DFT results

DD-PBE0 on HSE06 geometries gives Mn on B's site in BN (F-43m) (charge 0, spin 2, about D2d symmetry) (remark: the ground state is unsure) a net spin on all the B atoms of 0.19 electrons, a net spin on all the Mn atoms of 3.49 electrons and a net spin on all the N atoms of 0.32 electrons.